[r²SCAN] an extra Mn atom in amorphous InGaZnO4, mean over cells' lowest sites (remark: not checked against measurements; a learned potential made the glass): transition level above valence band (+4/+3) = 0.36 eV
[r2SCAN+rVV10 + spin-orbit coupling] complex of C_Te and an adjacent in-plane V_Te in a free-standing 2H-phase MoTe₂ monolayer (remark: such values missed their lab check): transition level above valence band (+1/0) = -0.25 eV, transition level below conduction band (+1/0) = 1.29 eV, transition level relative to the vacuum level (+1/0) = -5.20 eV, transition level above valence band (0/-1) = 0.66 eV, transition level below conduction band (0/-1) = 0.37 eV, transition level relative to the vacuum level (0/-1) = -4.28 eV
[DD-r2SCAN] zinc-blende InP (F4̄3m), substitutional Ga on the P site (GaP), most stable configuration of each charge state (remark: the spin is unsure): transition level above valence band (0/-1) = 0.80 eV, pressure coefficient of the transition level's height above the valence band (0/-1) = -2 meV/GPa, pressure coefficient of the transition level's depth below the conduction band (0/-1) = 89 meV/GPa
[r²SCAN] Si-I, complex of Te on a lattice site and Bi on a lattice site (TeSi–BiSi), μ_tot(q = +1) = 0 μB, μ_tot(q = 0) = 1 μB (remark: it has rearranged away from the named sites; depends on the cell's size; this method missed its lab check): transition level above valence band (+1/0) = 0.70 eV, transition level below conduction band (+1/0) = 0.07 eV
[DD-r2SCAN] 4H-SiC (P63mc), Mg on Si's site next to O on C's site, in its lowest form at each charge (remark: not checked against measurements): transition level above valence band (+1/0) = 0.51 eV, pressure coefficient of the transition level's height above the valence band (+1/0) = 0 meV/GPa, pressure coefficient of the transition level's depth below the conduction band (+1/0) = 3 meV/GPa
[HSE06] wurtzite GaN, complex of Li in an interstitial position and substitutional Ca on the Ga site (Liᵢ–Ca_Ga), most stable configuration of each charge state (remark: not checked against measurements): transition level above valence band (+1/0) = 0.29 eV, pressure coefficient of the transition level's height above the valence band (+1/0) = 6 meV/GPa, pressure coefficient of the transition level's depth below the conduction band (+1/0) = 32 meV/GPa
[DD-r2SCAN] diamond (C), Mg–vacancy pair (VC–MgC), μ_tot(q = -1) = 3 μB, μ_tot(q = -2) = 2 μB (remark: the spin is unsure): transition level above valence band (-1/-2) = 3.26 eV, transition level below conduction band (-1/-2) = 2.33 eV
[r²SCAN] monoclinic ZrO₂, substitutional Pb on the Zr site (PbZr), μ_tot(q = -1) = 1 μB, μ_tot(q = -2) = 0 μB (remark: one charge is never the lowest (negative U); this method missed its lab check): transition level above valence band (-1/-2) = 2.22 eV, transition level below conduction band (-1/-2) = 1.93 eV